Computed values

Compound; Space group; System; observed; Functional; Remark; Result
boron nitride; P6̄m2, No. 187; -; BN (hexagonal, P63/mmc): formation enthalpy -252.3 kJ/mol (298 K); SevenNet-l3i5 (machine-learned potential); doubtful: it includes the strain energy of another functional's geometry; formation energy -1.30 eV per atom
Ge₂Si(100) surface; Pmn2₁, No. 31; H-passivated thin film, t = 7.8 Å; -; rev-vdW-DF2; doubtful: it includes the strain energy of another functional's geometry; surface energy relative to the bulk and H2 molecules 0.395 J/m²